Calculations on RbCu3OSe (P3m1) with r²SCAN yield an atomic volume of 23.1 Å^3/atom.

Calculations on PdNiAgIn2 (P3m1) with r²SCAN yield an average DOS within approximately ±0.2 eV of the Fermi level of 0.518 states/eV per atom, an isotropically averaged Drude plasma energy of 6.397 eV, an ab-plane unscreened plasma frequency of 6.609 eV, a Drude ħω_p (c-axis component) of 5.952 eV, a ρ × λ (directional average) of 9.206 10⁻¹⁶ Ω m² and an ab-plane ρ × λ of 9.115 10⁻¹⁶ Ω m².